Computed values

outward hopping of N atoms at the NiSi(010) surface with Ni/Si termination, axis convention b < a < c, θ(N) = 1.7 nm⁻², hop from the preferred site 0–2.15 Å deep to the preferred adsorption site / r²SCAN+rVV10 + harmonic transition-state theory on rescaled rev-vdW-DF2 geometries and vibrations (remark: not checked against measurements; a host atom moved far off its site; metastable, as a structure with a displaced host atom lies lower; a whole plane shifted sideways, so it may depend on the slab's size) / log10 of the rate constant in s⁻¹ (200 °C): 11.8 / log10 of the rate constant in s⁻¹ (300 °C): 12.0 / log10 of the rate constant in s⁻¹ (400 °C): 12.1
outward diffusion of B at the Rh(100) surface, 1.7 B atoms/nm², from its most stable site up to 2.15 Å deep to that on the surface / BEEF-vdW + harmonic transition-state theory on rescaled rev-vdW-DF2 geometries and vibrations (remark: not checked against measurements) / log10 of the rate constant in s⁻¹ (200 °C): 10.1 / log10 of the rate constant in s⁻¹ (300 °C): 10.7 / log10 of the rate constant in s⁻¹ (400 °C): 11.1
near-surface O diffusion into the Si-terminated TaSi$_2$(10-12) slab, 10 O adatoms per cell (9.8 per nm²), the least tightly bound one going from its lowest-energy absorbed state up to 2.15 Å deep to the lowest-energy one 2.15–4.3 Å deep, the rest staying on the surface / RPBE + harmonic transition-state theory on rescaled rev-vdW-DF2 geometries and vibrations (remark: not checked against measurements; the saddle leads to a state with a displaced host atom) / log10 of the rate constant in s⁻¹ (200 °C): -26.9 / log10 of the rate constant in s⁻¹ (300 °C): -20.0 / log10 of the rate constant in s⁻¹ (400 °C): -15.1
a-La$_2$O$_3$, reaction La-O + NH3 → La-NH2 + H-O of one molecule with one La-O bond, for one 2.34 Å bond chosen as representative, with 7 O around the La under attack and 4 La around the leaving O, at 96°, 102° and 102° to the bond / transition-state theory on r²SCAN+rVV10 (remark: not checked against measurements; a learned potential made the glass; other bonds change too; may be several orders of magnitude too high; the search is unsure in glasses with a metal; includes the molecule's move from another atom, where it may react more easily; the attacked bond doesn't fully break; a higher saddle may lie on the way; no tunnelling or back reaction) / log10 of the rate constant in s⁻¹ (once the molecule is beside the bond, 25 °C): -9.8
inward diffusion of H at the Si-terminated PtSi(011) surface, axes b < a < c, the most weakly bound atom of an adsorbed layer of 10.1 H atoms/nm² (8 per cell), with the others left on the surface, from its most stable site on the surface to that up to 2.37 Å deep, no tunneling / BEEF-vdW + harmonic transition-state theory on rescaled rev-vdW-DF2 geometries and vibrations (remark: not checked against measurements; metastable, as a structure with two adatoms bonded lies lower) / log10 of the rate constant in s⁻¹ (200 °C): -1.5 / log10 of the rate constant in s⁻¹ (300 °C): 1.0 / log10 of the rate constant in s⁻¹ (400 °C): 2.8
S penetration into W(100), 1.2 S atoms/nm², from the most stable surface site to the most stable site 2.15–4.3 Å below the surface / RPBE + harmonic transition-state theory on rescaled rev-vdW-DF2 geometries and vibrations (remark: not checked against measurements; the saddle leads to a state with a displaced host atom) / log10 of the rate constant in s⁻¹ (200 °C): -56.8 / log10 of the rate constant in s⁻¹ (300 °C): -44.7 / log10 of the rate constant in s⁻¹ (400 °C): -36.2
borophosphosilicate glass (Si$_{28}$B$_6$P$_4$O$_{75}$, B:P:Si = 3:2:14), reaction Si-O + CH3OH → Si-OCH3 + H-O of one molecule with one Si-O bond, scissile bond 1.63 Å, one site picked for a low-lying TS, Si reaction center bound to 4 O, departing O bound to 1 P and 1 Si at 151° from the scissile bond / transition-state theory on r²SCAN+rVV10 (remark: not checked against measurements; the glass is a bond-switching model; may be several orders of magnitude too high; rough, as the saddle's unstable mode wasn't resolved; no tunnelling or back reaction) / log10 of the rate constant in s⁻¹ (once the molecule is beside the bond, 25 °C): -1.8 / log10 of the rate per bond in s⁻¹ (in equilibrium with the gas at 1 bar, 25 °C): -1.8
outward diffusion of H at the Mo(111) surface, 1.9 H atoms/nm², from its most stable site 2.15 to 4.3 Å deep to that up to 2.15 Å deep, no tunneling / RPBE + harmonic transition-state theory on rescaled rev-vdW-DF2 geometries and vibrations (remark: the same calculation in rev-vdW-DF2 missed its lab check) / log10 of the rate constant in s⁻¹ (200 °C): 10.8 / log10 of the rate constant in s⁻¹ (300 °C): 11.2 / log10 of the rate constant in s⁻¹ (400 °C): 11.5
outward migration of oxygen at the Ir(211) stepped surface, O adlayer at 5.5 at./nm² (4 at./cell), only the most weakly held atom starting below the surface, from its energetically preferred site within a depth of 2.15 Å to its preferred surface site / BEEF-vdW + harmonic transition-state theory on rescaled rev-vdW-DF2 geometries and vibrations (remark: not checked against measurements; the highest saddle may be that of a move along the surface; rough, as the saddle is mainly a motion of other atoms; the saddle leads to a state with a displaced host atom) / log10 of the rate constant in s⁻¹ (200 °C): 13.0 / log10 of the rate constant in s⁻¹ (300 °C): 13.1 / log10 of the rate constant in s⁻¹ (400 °C): 13.1
inward diffusion of N at the Si/Ti-terminated C54-TiSi2(131) surface, axes a < b < c, the most weakly bound atom of an adsorbed layer of 5.4 N atoms/nm² (4 per cell), with the others left on the surface, from its most stable site on the surface to that up to 2.15 Å deep / rev-vdW-DF2 + harmonic transition-state theory (remark: not checked against measurements; a lower route may have been missed) / log10 of the rate constant in s⁻¹ (200 °C): 2.6 / log10 of the rate constant in s⁻¹ (300 °C): 4.4 / log10 of the rate constant in s⁻¹ (400 °C): 5.7
a-Ta$_3$N$_5$, reaction Ta-N + NH3 → Ta-NH2 + H-N of one molecule with one Ta-N bond, for one 2.06 Å bond chosen as representative, with 5 N around the Ta under attack and 4 Ta around the leaving N, at 100°, 112° and 134° to the bond / transition-state theory on r²SCAN+rVV10 (remark: not checked against measurements; a learned potential made the glass; other bonds change too; the search is unsure in glasses with a metal; includes the molecule's move from another atom, where it may react more easily; the attacked bond doesn't fully break; no tunnelling or back reaction) / log10 of the rate constant in s⁻¹ (once the molecule is beside the bond, 400 °C): 2.2 / log10 of the rate constant in s⁻¹ (once the molecule is beside the bond, 900 °C): 6.9
inward diffusive transport of fluorine at the aluminum termination of θ-CuAl$_2$(001), initial state: most stable surface site, final state: most stable subsurface site down to 2.15 Å, moving atom: the most weakly adsorbed of 7 F per cell (9.6 nm⁻²), others remain adsorbed / BEEF-vdW + harmonic transition-state theory on rescaled rev-vdW-DF2 geometries and vibrations (remark: not checked against measurements; the layer reconstructs the surface, and other reconstructions may be lower; a whole plane shifted sideways, so it may depend on the slab's size; the saddle leads to a state with a displaced host atom) / log10 of the rate constant in s⁻¹ (200 °C): -2.0 / log10 of the rate constant in s⁻¹ (300 °C): 0.6 / log10 of the rate constant in s⁻¹ (400 °C): 2.4
a-C:H with 36 at.% H (modeled as C$_{96}$H$_{54}$), reaction C-C + HBr → C-Br + H-C of one molecule with one C-C bond, at one 1.58 Å bond picked for a low transition state, with the attacked C bonded to 1 H and 2 C, and the leaving C to 4 C at angles of 91°, 113° and 133° to the bond / transition-state theory on r²SCAN+rVV10 (remark: not checked against measurements; the glass is a bond-switching model; may be several orders of magnitude too high; the highest of 2 saddles; no tunnelling or back reaction) / log10 of the rate constant in s⁻¹ (once the molecule is beside the bond, 25 °C): 0.7 / log10 of the rate per bond in s⁻¹ (in equilibrium with the gas at 1 bar, 25 °C): 0.7
N diffusion toward the bulk at the (0001) face of Co in its ferromagnetic state, initial state: most stable surface site, final state: most stable subsurface site down to 2.15 Å, moving atom: the most weakly adsorbed of 5 N per cell (10.5 nm⁻²), others remain adsorbed / RPBE + harmonic transition-state theory on rescaled rev-vdW-DF2 geometries and vibrations (remark: not checked against measurements; a lower route may have been missed) / log10 of the rate constant in s⁻¹ (200 °C): 4.2 / log10 of the rate constant in s⁻¹ (300 °C): 5.7 / log10 of the rate constant in s⁻¹ (400 °C): 6.8